Computed values

Calculations on InAlN2(010) surface (#8) (6.6 Å film) with HSE06@PBE yield an ionization potential of 6.11 eV.